Computed values

In experiments on LaS (Fm-3m), the density is 5.75 g/cm³ (293 K) and the cohesive energy is 281 kcal/mol (298 K). Calculations on NaCl-type LaS with r²SCAN yield a ρ_calc of 5.56 g/cc, a cohesive energy of 5.88 eV atom⁻¹ and a density of states at the Fermi level of 0.586 per eV per atom.
With r²SCAN, we obtain for Cu5Pd5Ca2 [Pmmm] a total magnetic moment per atom of 0.00 μ_B/atom.